Crystal  Symmetry  Theory  Mean distance between the sulfur site and the 2 closest atoms [Å]
AsSF  P2₁  rVV10  2.322